Calculated properties

Crystal & System & Method & Remark & Energy relative to the polar form [meV per 10-atom cell] \\
\hline
CuLaP2S6 monolayer, CuInP2S6 structure type & paraelectric phase, on the ferroelectric lattice & DFT (PBEsol) & not checked against measurements & 250.55 \\